[r2SCAN+rVV10] BiSb7Te12 (C2/m): magnetic moment per atom = 0.00 μ_B/atom
[a calculation of effective masses (r2SCAN on HSE06's structure, without spin-orbit coupling)] SiC (Pbca): energy separation between the CBM and the opposite-spin conduction band edge = 0.00 eV, splitting between the lowest and next conduction bands at the conduction band minimum = 0.55 eV, smallest separation ΔE_min to the next band for near-edge hole states = 0.16 eV, effective hole mass m_h* along the direction of smallest mass = 0.51 m₀, hole effective mass in the heaviest direction = 1.43 m₀, abs(E_v↑ − E_v↓) = 0.00 eV [experimental value: SiC (6H, P63mc): hole mass 1 m_e (single overall value)]
[r2SCAN] Cd4Se3S5 (R3): calculated minimum direct band gap = 1.56 eV
[r2SCAN] BaTi10Tc8Ge2 (P4/nmm): heat of formation = -0.57 eV atom⁻¹
[r2SCAN] Pd2MnIn (Fm-3m), (331) slab: work function = 4.25 eV
[r2SCAN+rVV10] RbNa2Li9Si12O30 (C2/m): decomposition energy (negative if stable) = 33 meV/atom
[r2SCAN] Li4MgZn2S5 (P-4m2), (201) slab: specific surface energy = 0.60 J/m^2
[r2SCAN] Mg8Hg4Ti8O11 (P-3m1), (0001) surface: work function = 4.31 eV